DFT results

Within DD-RSH-CAM, Li substituting for Zr (LiZr) in ordered Hf<sub>0.5</sub>Zr<sub>0.5</sub>O<sub>2</sub> (Cmmm) is found to have a distance between Li and its nearest neighbor O in the -3 charge state of 2.15 angstrom and a magnitude of the Li displacement from its lattice site for defect charge -3 of 0.06 angstrom.